DFT results

Calculations on a (10-10) film of MgSc2B6 (t_film ≈ 14 Å, surface ∥ parent {11-20}_hex) with DFT (PBEsol) yield a density of states within about 0.2 eV of the Fermi level of 0.237 states/eV per atom.

With MS-PBEl, we obtain for the CeAl2Ge2(11-20) surface (space group P-3m1) (8.5 Å thick film) a density of states within about 0.2 eV of the Fermi level of 0.814 states/eV per atom and a largest spin moment on one atom of 1.069 μB.

Calculations on Zr3RuRh2 (space group P-3m1) with DFT (r2SCAN) yield a density of states within about 0.2 eV of the Fermi level of 0.848 states/eV per atom.

With DFT (PBEsol), we obtain for the GdPt2In(10-10) surface (space group P63/mmc) (3.9 Å thick film) a density of states within about 0.2 eV of the Fermi level of 0.993 states/eV per atom and a largest spin moment on one atom of 6.922 μB.